Relaxed structures from a DFT study of one N2 molecule in amorphous As2Se3

They can include metastable forms, forms that only their symmetry keeps from distorting, and reference structures, such as a clean host or a free molecule. Many lattices were held, and may come from another functional. Learned potentials proposed many of the starting structures, and made any amorphous part.

A cell of the film with one added N2 (42 As, 2 N and 63 Se atoms), relaxed in r2SCAN+rVV10:
107
Lattice="14.635 -0.0197 0.0833 -0.0248 14.6683 -0.4297 0.09 -0.4382 14.8518" pbc="T T T"
Se 5.573 11.967 -0.141
As 10.485 9.532 0.172
Se 2.409 13.673 0.439
Se 3.994 5.934 0.494
Se 11.934 11.404 0.496
As 3.329 11.451 0.58
Se 13.697 9.866 0.805
Se 7.582 0.494 1.033
As 6.965 10.628 1.342
As 9.223 13.49 1.273
As 10.414 1.929 1.727
Se 12.461 3.194 2.087
As 10.289 6.704 2.097
Se 6.11 3.433 2.229
Se 12.686 6.541 2.313
Se 0.309 1.106 2.361
Se 0.932 7.933 2.436
Se 10.099 9.098 2.532
As 1.913 14.175 2.731
Se 0.551 12.167 2.91
Se 8.043 12.154 2.894
As 13.333 8.795 2.958
As 7.091 1.442 3.224
Se 10.553 0.091 3.328
Se 6.771 7.273 3.258
Se 2.809 3.113 3.447
Se 5.228 -0.075 3.481
As 2.196 9.308 3.992
As 4.85 4.2 4.15
Se 10.046 5.679 4.253
As 13.775 0.961 4.544
As 12.598 3.168 4.481
Se 14.39 4.777 4.519
As 7.641 5.587 4.747
Se 12.387 11.938 4.793
As 7.545 8.902 4.895
Se 3.045 7.339 5.098
As 0.099 12.162 5.263
As 4.102 0.824 5.411
As 1.61 3.71 5.495
Se 5.623 10.077 5.693
Se 5.673 2.647 5.843
Se 0.662 9.839 5.779
Se 11.138 8.665 6.147
Se 0.679 1.606 6.188
Se 9.315 11.758 6.283
As 9.631 2.6 6.402
Se 4.946 13.673 6.38
Se 8.359 0.5 6.487
Se 7.762 7.182 6.594
As 11.513 10.944 6.812
As 11.923 0.011 6.946
As 3.988 8.69 6.865
As 9.713 13.839 7.503
As 12.474 5.501 7.581
As 12.751 7.927 7.791
Se 8.402 4.063 7.911
Se 11.305 2.109 8.037
Se 5.235 6.958 8.014
Se 0.152 5.224 8.198
Se 3.501 13.494 8.227
Se 13.392 13.918 8.247
As 3.69 4.292 8.299
As 6.808 2.382 8.677
Se 5.665 10.947 8.932
As 7.636 9.558 9.177
Se 2.288 2.561 9.342
Se 3.183 6.438 9.282
Se 11.499 6.7 9.425
As 7.261 13.858 9.357
As 14.628 3.206 9.598
Se 5.499 4.028 9.881
As 9.312 11.294 9.887
As 4.974 0.201 10.038
Se 2.05 9.66 10.092
As 11.792 13.798 10.072
Se 8.041 1.391 10.491
As 12.61 10.405 10.568
Se 7.632 6.456 10.95
As 0.514 7.894 10.862
Se 5.074 11.299 11.19
Se 6.879 8.679 11.261
Se 10.409 9.826 11.417
Se 8.128 12.812 11.352
Se 12.336 1.218 11.55
Se 13.125 12.519 11.587
Se 14.55 3.947 11.915
Se 9.965 4.428 11.869
As 3.629 9.426 11.866
As 2.085 4.915 12.178
Se 4.291 -0.177 12.293
Se 13.661 9.188 12.319
As 3.961 2.199 12.575
As 9.048 6.441 12.858
Se 1.57 7.188 12.899
As 10.406 1.196 13.001
Se 2.307 10.867 13.296
As 5.557 5.122 13.423
Se 6.107 2.788 13.526
N 12.298 6.453 13.485
Se 10.893 3.407 13.79
N 13.16 5.917 13.945
Se 8.529 10.185 14.309
Se 2.604 2.033 14.557
Se 7.502 5.826 14.636
As 2.052 4.358 14.665
Se 11.553 0.169 14.849

A cell of the film with one added N2 (42 As, 2 N and 63 Se atoms), relaxed in r2SCAN+rVV10:
107
Lattice="14.635 -0.0197 0.0833 -0.0248 14.6683 -0.4297 0.09 -0.4382 14.8518" pbc="T T T"
Se 6.546 6.755 -0.12
Se 5.573 12.149 0.031
As 10.482 9.679 0.196
Se 3.453 5.738 0.437
Se 2.328 13.552 0.402
Se 11.965 11.536 0.463
Se 13.698 9.961 0.736
As 3.376 11.412 0.694
Se 7.578 0.618 0.926
As 9.252 13.652 1.181
As 10.59 2.03 1.361
As 7.028 10.808 1.445
Se 12.573 3.314 1.885
As 10.227 6.892 2.101
Se 12.637 6.672 2.166
Se 0.351 1.119 2.276
Se 6.183 3.537 2.253
Se 0.937 8.014 2.424
Se 10.113 9.29 2.573
As 1.9 14.153 2.681
As 13.333 8.884 2.89
Se 0.496 12.182 2.907
Se 8.145 12.389 2.913
Se 10.567 0.373 3.147
As 7.085 1.463 3.15
Se 6.812 7.351 3.307
Se 5.166 0.003 3.368
Se 2.858 3.097 3.382
As 2.153 9.371 4.034
As 4.853 4.212 4.156
Se 10.082 5.761 4.218
As 12.606 3.181 4.276
Se 14.405 4.793 4.331
As 13.776 0.977 4.425
As 7.69 5.619 4.742
Se 12.329 11.989 4.771
As 7.565 8.934 5.002
Se 3.018 7.385 5.097
As 0.041 12.2 5.259
As 4.132 0.809 5.389
As 1.602 3.75 5.372
Se 5.693 2.635 5.817
Se 0.582 9.876 5.8
Se 5.637 10.076 5.826
Se 0.649 1.663 6.086
Se 11.05 8.734 6.086
Se 5.075 13.661 6.318
Se 8.43 0.541 6.396
As 9.627 2.679 6.386
Se 9.272 11.814 6.369
Se 7.767 7.158 6.642
As 11.932 0.052 6.846
As 11.483 10.986 6.796
As 3.972 8.665 6.911
As 12.486 5.51 7.251
As 9.757 13.932 7.488
As 12.604 7.902 7.742
Se 8.361 4.051 7.949
Se 11.329 2.152 7.981
Se 0.138 5.305 7.985
Se 5.203 6.893 8.011
Se 13.467 13.928 8.082
Se 3.647 13.346 8.159
As 3.631 4.21 8.263
As 6.792 2.339 8.673
Se 11.319 6.448 9.144
Se 5.83 10.723 9.169
Se 2.15 2.554 9.318
Se 3.149 6.353 9.265
As 7.805 9.339 9.323
As 14.507 3.283 9.35
As 7.356 13.829 9.385
Se 5.445 3.979 9.844
As 11.929 13.796 9.949
As 5.036 0.091 10.027
As 9.402 11.172 9.958
Se 2.402 9.583 10.186
Se 8.037 1.393 10.519
As 12.705 10.393 10.52
As 0.678 7.943 10.797
Se 7.937 6.077 11.215
Se 12.607 1.221 11.353
Se 7.096 8.305 11.385
Se 13.3 12.529 11.431
Se 8.252 12.786 11.366
Se 10.572 9.818 11.524
Se 5.415 11.065 11.479
Se 14.24 4.171 11.622
As 1.858 4.805 12.046
As 3.852 9.249 12.057
Se 4.338 -0.278 12.277
Se 13.875 9.272 12.252
As 3.797 2.079 12.442
As 10.666 1.25 12.76
Se 1.587 7.084 12.848
N 11.954 6.689 13.137
As 5.039 5.117 13.377
Se 2.406 10.64 13.405
Se 5.822 2.842 13.539
Se 11.18 3.481 13.515
As 8.708 6.331 13.479
N 12.822 6.247 13.677
Se 2.249 1.82 14.274
Se 9.015 4.067 14.275
Se 8.511 10.32 14.355
As 1.602 4.116 14.459
Se 11.647 0.05 14.627

A cell of the film with one added N2 (42 As, 2 N and 63 Se atoms), relaxed in r2SCAN+rVV10:
107
Lattice="14.635 -0.0197 0.0833 -0.0248 14.6683 -0.4297 0.09 -0.4382 14.8518" pbc="T T T"
As 2.009 4.863 -0.091
Se 7.642 5.412 -0.078
Se 5.596 12.165 -0.119
As 10.484 9.601 0.162
Se 4.166 5.721 0.585
Se 11.926 11.44 0.624
As 3.384 11.682 0.728
Se 2.516 13.936 0.697
Se 13.657 9.842 0.905
Se 7.658 0.538 1.054
As 9.325 13.53 1.115
As 6.99 10.788 1.32
As 10.51 2 1.725
As 10.173 6.668 1.785
Se 12.559 6.412 1.927
Se 5.915 3.129 2.108
Se 12.614 3.138 2.094
Se 0.859 7.74 2.289
Se 9.978 8.985 2.482
Se 0.097 1 2.61
Se 0.56 12.068 2.75
Se 6.373 7.489 2.764
Se 8.246 12.229 2.813
As 13.249 8.529 2.91
As 1.785 14.148 2.972
Se 10.8 0.024 3.114
As 7.047 1.343 3.267
Se 2.588 3.09 3.337
Se 5.295 14.344 3.264
Se 9.587 5.435 3.777
As 2.157 9.117 3.815
As 4.691 4.157 3.919
As 6.856 9.373 4.234
Se 12.177 11.411 4.324
As 7.303 5.997 4.432
As 12.531 3.369 4.49
Se 14.307 4.968 4.727
As 13.657 1.154 4.842
Se 2.946 7.227 5.125
As 14.423 11.912 5.082
As 3.984 0.797 5.362
As 1.625 3.849 5.44
Se 5.017 10.274 5.529
Se 0.629 9.717 5.584
Se 5.458 2.718 5.727
As 9.723 1.942 5.81
Se 7.727 7.902 5.899
Se 8.363 -0.05 6.204
Se 11.334 8.219 6.166
Se 0.701 1.816 6.322
Se 9.218 11.202 6.385
As 11.525 10.578 6.504
Se 4.859 13.785 6.465
As 11.858 14.065 6.501
As 3.773 8.69 6.88
Se 8.536 3.586 7.107
As 9.562 13.392 7.434
Se 11.383 1.669 7.532
As 13.13 7.957 7.753
As 12.989 5.543 7.921
Se 5.43 7.246 7.913
N 9.714 6.209 8.091
As 6.998 2.14 8.283
As 4.056 4.507 8.272
Se 0.703 5.451 8.334
N 8.739 6.624 8.438
Se 3.525 13.612 8.398
Se 13.261 13.616 8.395
Se 5.602 10.921 9.099
Se 2.746 2.715 9.343
As 7.576 9.544 9.371
As 0.445 3.369 9.479
Se 6.063 4.014 9.508
As 7.194 13.806 9.46
Se 3.847 6.538 9.588
Se 12.198 6.952 9.734
Se 8.335 1.3 10.101
As 9.247 11.306 10.052
As 4.968 0.293 10.235
As 11.652 13.909 10.184
Se 2.023 9.764 10.308
As 12.567 10.503 10.734
As 0.51 7.963 11.042
Se 12.426 1.386 11.418
Se 7.764 6.51 11.372
Se 6.747 8.648 11.443
Se 5.064 11.351 11.354
Se 10.375 9.788 11.505
Se 8.122 12.914 11.492
Se 0.178 3.99 11.82
Se 12.889 12.631 11.809
As 3.553 9.556 12.114
Se 10.594 5.208 12.22
Se 3.917 -0.269 12.308
As 2.242 5.071 12.309
Se 13.598 9.227 12.477
As 3.642 2.11 12.644
As 10.59 1.784 12.95
Se 1.488 7.247 13.121
Se 5.899 2.427 13.421
As 8.978 6.572 13.423
As 5.709 4.812 13.492
Se 2.276 11.077 13.5
Se 11.521 3.814 13.862
Se 8.524 10.235 14.269
Se 11.535 0.397 14.679
Se 2.357 2.048 14.668

A cell of the film with one added N2 (42 As, 2 N and 63 Se atoms), relaxed in r2SCAN+rVV10:
107
Lattice="14.635 -0.0197 0.0833 -0.0248 14.6683 -0.4297 0.09 -0.4382 14.8518" pbc="T T T"
As 2.075 4.829 -0.066
Se 5.584 12.165 -0.085
As 10.492 9.695 0.215
Se 4.203 5.827 0.515
As 3.37 11.533 0.628
Se 2.371 13.726 0.554
Se 11.931 11.527 0.76
Se 13.667 9.938 0.94
Se 7.641 0.575 1.059
As 9.294 13.588 1.247
As 6.968 10.806 1.377
As 10.306 6.771 1.603
As 10.535 2.027 1.68
Se 12.67 6.487 2.027
Se 12.66 3.143 2.065
Se 5.876 3.255 2.131
Se 0.913 7.833 2.439
Se 0.164 0.941 2.537
Se 9.989 8.994 2.503
Se 6.325 7.48 2.815
Se 8.17 12.26 2.9
As 1.871 14.105 2.871
As 13.303 8.637 2.964
Se 0.654 12.02 3.001
As 7.014 1.436 3.245
Se 5.221 14.466 3.156
Se 10.65 0.187 3.274
Se 9.503 5.266 3.309
Se 2.593 3.122 3.394
As 4.683 4.185 4.022
As 2.233 9.146 4.01
As 7.327 5.821 4.247
As 7.018 9.191 4.402
As 12.54 3.223 4.463
As 13.748 1.038 4.785
Se 14.248 4.893 4.783
Se 12.432 11.772 4.768
Se 2.972 7.184 5.234
As 3.951 0.819 5.342
As 0.114 12.037 5.329
As 1.594 3.832 5.494
Se 5.209 10.124 5.695
Se 5.443 2.71 5.81
Se 0.748 9.727 5.819
Se 7.772 7.53 5.944
As 9.461 2.384 6.155
N 10.774 5.414 6.209
Se 0.697 1.778 6.34
Se 11.287 8.598 6.33
Se 9.301 11.54 6.298
Se 8.24 0.267 6.351
Se 4.766 13.708 6.386
As 11.545 10.908 6.845
As 11.746 -0.158 6.913
N 10.066 5.855 6.954
As 3.882 8.565 7.013
As 9.52 13.671 7.487
Se 8.187 3.804 7.669
Se 11.209 2.054 7.758
As 13.118 5.693 7.859
As 13.043 8.13 7.92
Se 5.446 7.003 8.032
Se 3.385 13.468 8.281
Se 13.237 13.894 8.25
As 6.745 2.107 8.533
As 3.87 4.388 8.529
Se 0.765 5.615 8.489
Se 5.566 10.834 8.974
As 7.576 9.496 9.25
As 7.094 13.691 9.399
Se 2.452 2.66 9.554
As 0.229 3.542 9.579
Se 3.835 6.516 9.744
Se 11.979 6.879 9.663
Se 5.732 3.818 9.91
As 9.204 11.281 9.969
As 4.854 0.144 10.113
As 11.666 13.903 10.108
Se 1.74 9.67 10.246
Se 8.115 1.193 10.28
As 12.523 10.443 10.718
Se 7.777 6.454 11.074
As 0.309 7.878 11.169
Se 4.894 11.253 11.195
Se 6.817 8.604 11.332
Se 12.395 1.341 11.45
Se 7.978 12.76 11.433
Se 10.312 9.815 11.49
Se 12.947 12.613 11.678
As 3.45 9.412 11.892
Se 14.628 4.129 12.008
Se 10.479 4.839 11.978
Se 4.074 -0.253 12.335
As 2.14 5.091 12.359
Se 13.447 9.229 12.563
As 3.913 2.135 12.652
As 10.56 1.592 13.004
As 9.119 6.552 13.039
Se 1.459 7.273 13.201
As 5.754 4.888 13.439
Se 2.298 10.955 13.367
Se 6.122 2.522 13.557
Se 11.385 3.706 13.827
Se 8.509 10.275 14.328
Se 2.544 2.038 14.628
Se 11.571 0.266 14.741
Se 7.756 5.362 14.672
